First-principles data

tetragonal Cu<sub>2</sub>As (P4/nmm, tetragonal), r2SCAN-relaxed structure | r2SCAN + Boltzmann transport with a constant relaxation time (remark: this method missed its lab check on Hall coefficients for a constant mean free path) | ordinary weak-field Hall coefficient at 295 K (negative if electron-like) (field along a): 0.532 ×10⁻¹⁰ m³/C | ordinary weak-field Hall coefficient at 295 K (negative if electron-like) (field along c): 1.40 ×10⁻¹⁰ m³/C | ordinary weak-field Hall coefficient at 295 K (negative if electron-like) (averaged over directions): 0.823 ×10⁻¹⁰ m³/C
bare W(110), O atom (in CO; bonded to C) of reacted Mo(CO)6 (split into C5MoO5 (on W) and CO (on W)), coverage 0.88 per nm² | r2SCAN+rVV10 (remark: other products may be lower) | bond length O-C: 1.18 Å | height above the adsorbate-free surface's top heavy atom: 2.8 Å
rupture of the silicon–oxygen bond of the low-k organosilicate model compound Si(CH<sub>3</sub>)<sub>2</sub>(OH)-OSi(OH)<sub>3</sub> by the F⁻ anion in an aqueous medium, 3 additional explicit water molecules, 1 M etchant, direct pathway without adduct formation | LC-ωPBE-D3(BJ)/SMD//B3LYP-D4 (remark: this method missed its lab check; a lower path may exist) | Gibbs energy barrier at 25 °C (largest rise from the reactants or any minimum reached first): 114.4 kJ/mol | log10 of the Eyring rate per bond in s⁻¹ (25 °C, 1 mol/L of etchant): -7.3
amorphous oxide of In and Ga in the atomic ratio 3:1, O atom (bonded to 1 In and 2 Ga at 1.81 to 2.24 Å), defect-free, melt-quenched sample 2 | HSE06 on r2SCAN geometries (remark: such values missed their lab check; a learned potential made the glass) | quadrupole coupling C_Q of ¹⁷O: 5.86 MHz